formula  symmetry  case  method  remark  result
Ni-Rh-Al compound NiRhAl2  No. 225  -  GAM  without LO-TO splitting  maximum zone-center phonon frequency (no LO-TO splitting) 341 cm^-1
Mn-Co-Ga compound Mn3CoGa4  No. 123  -  r²SCAN-L  -  magnetic moment 0.93 μB/atom
Ti3MoCo2Si3  Amm2  -1% biaxial strain in the (001) plane  MACE-MPA-0 (machine-learned potential)  -  average volume per atom 13.5 A^3/atom
CuSF  C2/m  -  LDA  -  N(E) within ~0.2 eV of EF 0.411 states/eV per atom